With WC, we obtain for BTaO4 in F-43m a formation energy per atom of -2.65 eV atom⁻¹.

With HSE06 hybrid DFT, we obtain for ScRhIr2 in P4/mmm a Debye temperature from elastic constants of 397.4 K.

With HSE06 hybrid DFT, we obtain for PdNiCuSn in I-4m2 a calculated energy gap of 0.00 eV.

With BEEF-vdW, we obtain for Pb2Zn2STe2Se in Pm a calculated Eg (direct) of 1.130 eV.